Computed values

| Compound | Symmetry | Case | Method | Remark | Result |
|---|---|---|---|---|---|
| SiO₂ on the {0001} faces of 4H-SiC | - | Si atom (bonded to 3 C at 1.84 to 1.85 Å; 2.2 Å from the defect's centre; 1.2 Å into the 4H-SiC from the interface at the Si face (0001) of 4H-SiC) at an O vacancy with added F (charge 0; spin moment 1 μB; 1.0 Å into the amorphous SiO2 from the interface at the Si face (0001) of 4H-SiC) in a stack | PBEsol ΔSCF on HSE06 geometries | atoms' shifts narrowly missed their lab check; one small model of the interface; the mean of any spin-split line; the frozen core made Si's shifts 12% too large in test molecules | Si 2p core-level shift (CLS) referenced to the same atom in the defect-free cell -0.64 eV |
| hafnium orthosilicate | I4₁/amd, tetragonal | Si–H complex (Si_Hf–Hᵢ), charge -1, atom: Si with 1 H at 1.40 Å and 3 O at 1.67 to 1.72 Å, part of the defect | r²SCAN ΔSCF | such values missed their lab check; the frozen core may make Si's shifts 10 to 20% too large | Si 2p core-level shift relative to the perfect crystal -0.01 eV; Si 2p initial-state CLS vs. defect-free bulk -0.02 eV; final-state term of the Si 2p CLS (referenced to the defect-free bulk) 0.01 eV |
| SiO₂/Si(110) | - | Si atom (bonded to 1 F at 1.60 Å and 3 Si at 2.34 to 2.36 Å; bonded to the added F; 0.8 Å into the Si from the interface) at a Si dangling bond (backed by three Si, a centre of the Pb family) with added F (charge 0; 0.1 Å into the Si from the interface) in a stack | HSE06 ΔSCF | atoms' shifts narrowly missed their lab check; one small model of the interface; the frozen core made Si's shifts 12% too large in test molecules | Si 2p CLS vs. the average BE inside defect-free Si 0.86 eV |
| SiO₂-covered Si₃N₄ | - | Si atom (bonded to 4 N at 1.69 to 2.03 Å; 2.9 Å from the defect's centre; 5.2 Å into the amorphous Si3N4 from the other interface) at an N vacancy (charge +1; 5.8 Å into the amorphous Si3N4 from the interface) in a stack | HSE06 ΔSCF | atoms' shifts narrowly missed their lab check; one small model of the interface; atoms move off their sites; a lower structure may be missing; the frozen core made Si's shifts 12% too large in test molecules | ΔE_B(Si 2p) referenced to the average line position inside the a-Si₃N₄ layer without the defect 1.21 eV |
| pseudomorphic Si0.5Ge0.5 on Si(001) | - | Si atom (bonded to 2 Ge at 2.39 Å and 1 Si at 2.48 Å; 2.0 Å from the defect's centre; 4.9 Å into the Si0.5Ge0.5 from the interface) at a Si vacancy (charge 0; 3.5 Å into the Si0.5Ge0.5 from the interface) in a stack | PBEsol ΔSCF on HSE06 geometries | atoms' shifts narrowly missed their lab check; one small model of the interface; the frozen core made Si's shifts 12% too large in test molecules | shift in the silicon 2p core-electron binding energy from its mean inside the pristine Si₀.₅Ge₀.₅ 0.00 eV; Si 2p initial-state shift with respect to the average binding energy in the interior of the Si₀.₅Ge₀.₅ without the defect 0.43 eV; Si 2p final-state shift vs. the average peak position in the interior of the pristine Si₀.₅Ge₀.₅ -0.43 eV |